crystal & system & method & remark & +2/0 CTL referenced to the VBM of amorphous Si3N4 [eV] \\
\hline
O vacancy in the near-interface region of a SiO2/Si3N4 heterostructure & at a depth of 2.6 Å in amorphous SiO2 from interface 2, 2-fold coordinated by Si & TASK & one site in one model; not converged with the cell's size; the same calculation in HSE06 missed its lab check & 0.28 \\